DFT results

- β-silicon nitride (P6_3/m, no. 176), titanium interstitial defect, charge +1, spin 3/2, about S6 symmetry, nucleus: N with 3 Si at 1.71 to 1.73 Å, 4.46 Å from the atom with the most spin, mean of 6 alike: DD-PBE0 on HSE06 geometries isotropic part of the nitrogen-14 hyperfine tensor 0.49 MHz, ¹⁴N anisotropic hyperfine constant b (A∥ = a + 2b) 0.10 MHz, ¹⁴N nuclear quadrupole coupling constant -2.39 MHz, net unpaired spin inside the atomic Voronoi polyhedron 0.002 electrons
- wurtzite gallium nitride, missing gallium atom next to a tin-on-gallium substitution, charge -1, spin 1/2, about C1 symmetry, nucleus: N with 4 Ga at 1.94 to 1.96 Å, 2.97 Å from the atom with the most spin, the lower in isotropic coupling's size of 2 such: DD-PBE0 on HSE06 geometries isotropic part of the nitrogen-14 hyperfine tensor 4.80 MHz, ¹⁴N anisotropic hyperfine constant b (A∥ = a + 2b) 2.03 MHz, ¹⁴N nuclear quadrupole coupling constant 0.05 MHz, net unpaired spin inside the atomic Voronoi polyhedron 0.036 electrons